Computed values

Calculations on Sc2InGaAl2N6 (P1) with HSE06 (remark: doubtful: it includes the strain energy of another functional's geometry) yield an energy measured from that of the C2 ordering with an unlike-pair fraction of 71% of -1.800 meV/atom.